Calculated properties

With r²SCAN+rVV10, we obtain for orthorhombic Cl₂CrF in Immm (biaxially strained by +2% in the (001) plane) a m_h* (harmonic average over directions) of 1.972 m_0, a maximum local spin moment of 2.922 μ_B, an E_strained − E_unstrained of 7.859 meV per atom and an average of the two in-plane principal stresses (tension taken as positive) of 3.423 GPa.